DFT results

Compound  System  Method  Remark  Initial-state part of the Mo 3d shift (relative to the mean line inside the monolayer MoS2 without the defect) [eV]
Al<sub>2</sub>O<sub>3</sub> (amorphous) on MoS<sub>2</sub> (monolayer)  Mo atom (bonded to 5 S at 2.36 to 2.38 Å; 2.3 Å from the defect's centre; 3.0 Å into the monolayer MoS2 from the other interface) at an S vacancy (charge -1; spin moment 1 μB; 1.6 Å into the monolayer MoS2 from the interface) in a stack  PBEsol ΔSCF on HSE06+D3(BJ) geometries  atoms' shifts narrowly missed their lab check; one small model of the interface  -0.57